DFT results

compound, symmetry, system, theory, remark, workfunction [eV]
TiTa(101), "P4/mmm, No. 123", slab thickness = 10.3 Å, HSE03, -, 3.40
Co3PtNi3(0001), "P63/m, No. 176", slab thickness = 10.2 Å, DFT (r2SCAN), -, 4.98
Sc4Rh3Cu(110), "P4/mmm, No. 123", slab thickness = 4.5 Å, r²SCAN+SOC, -, 3.63
CoPd3Ni3(010), "Imm2, No. 44", slab thickness = 8.9 Å, DFT (PBEsol), -, 4.98
Hf2CoSn(010), "P21/m, No. 11", slab thickness = 3.6 Å, hybrid DFT (HSE06), -, 3.70
brannerite UTi2O6(110), -, slab thickness = 13.7 Å, DFT (PBEsol), doubtful, 3.98
MgZr2Pt(110), "P4mm, No. 99", slab thickness = 7.0 Å, DFT (r2SCAN), -, 3.81
Ti3Pt3Ge2Si(100), "Imm2, No. 44", slab thickness = 6.2 Å, TM, -, 4.26